Computed values

1. first transition state in water of acid Si-O bond hydrolysis in Si(OH)3-OSi(OSiH3)3, cluster model of SiO2, with H3O⁺, 3 further explicit waters, etchant at 1 mol/L, associative path; at this point: Si-O forms and H transfer: B3LYP-D4/C-PCM distance between the central Si and the leaving O 1.815 Å, absolute value of the imaginary frequency 287 1/cm, length of the forming Si–O bond 1.977 Å, ∠(incoming group···central atom–leaving group) 179 degrees
2. the fourth transition state in the aqueous cleavage of the Si-O bond of Si(NH2)2(OH)-OSiH3 (a cluster model of silicon oxynitride) by HF with H3PO4, 3 further explicit waters, etchant at 1 mol/L, its parts already together, associative path; at this point: H transfer: B3LYP-D4/C-PCM distance between the central Si and the leaving O 1.762 Å, absolute value of the imaginary frequency 603 1/cm
3. first transition state in the aqueous cleavage of the Si-O bond of Si(CH3)(OH)2-OSi(OH)3 (a cluster model of a low-k organosilicate) by water (helped by NH3), 3 further explicit waters, etchant at 1 mol/L, associative path; at this point: Si-O forms: B3LYP-D4/C-PCM distance between the central Si and the leaving O 1.649 Å, absolute value of the imaginary frequency 183 1/cm, length of the forming Si–O bond 2.308 Å, ∠(incoming group···central atom–leaving group) 81 degrees
4. third transition state in the aqueous cleavage of the Si-O bond of Si(CH3)(OH)2-OSi(OH)3 (a cluster model of a low-k organosilicate) by H2F3⁻, 3 further explicit waters, etchant at 1 mol/L, associative path; at this point: Si-O breaks: B3LYP-D4/C-PCM distance between the central Si and the leaving O 2.304 Å, absolute value of the imaginary frequency 112 1/cm